Calculated properties

V3SrO8(100) surface [#12], 4.3-Å-thick slab / r2SCAN meta-GGA / specific surface energy 1.59 J m-2
C [Fd-3m], Be substituting for C, 1 in 54 / DFT (PBEsol) / calculated largest gap near E_F 3.204 eV / calculated E_LUMO − E_HOMO 0.000 eV [experiment: undoped C (diamond, Fd-3m): band gap = 5.4 eV (0 K)]
In2Ga2P3As [#35] / PET-OMat-S+D3(BJ) (machine-learned potential) / Debye temperature from elastic wave velocities 315.6 K
AuNi, (001) surface slab, approximately 14 Å thick, with Pd on the outermost Au sites / DFT (PBEsol) / total magnetic moment per atom 0.39 Bohr magnetons per atom
SnSi5C6 [#115], neutral carbon vacancy (V_C) (site 2 of 3), 48-atom host supercell / DFT (PBEsol) (remark: doubtful) / net magnetic moment of the simulation cell (spin only) 0.334 μ_B / max. atomic spin moment m_s 0.020 μ_B
AgZn2GaO4 [I222] / r2SCAN meta-GGA / a-axis lattice constant 4.848 Å / cell length b 4.846 Å / lattice constant c 8.621 Å / D_calc 6.106 g cm⁻³ / ⟨d_NN⟩ 1.947 Å / mean bond length at the Ga site for 4-fold coordination 1.855 Å
Al3CuRu(110) surface [#107], 8.8-Å-thick slab / MVS / work function φ 4.46 eV
Al9Mg5 [#166], neutral magnesium-on-aluminum antisite defect (Mg_Al) (site 2 of 3), 56-atom host supercell / HSE06 hybrid DFT / near-Fermi-level density of states (DOS, window half-width ≈ 0.4 eV) 0.366 states/eV per atom